Simulation summary

monoclinic NiInS₂ (Cc, No. 9) by r2SCAN -> shear modulus G 18.4 GPa, elastic modulus 50.7 GPa, negative ratio of transverse to axial strain 0.38, calculated density 4.79 g/cm3, incompressibility K 70.2 GPa, Ranganathan–Ostoja-Starzewski anisotropy index 3.5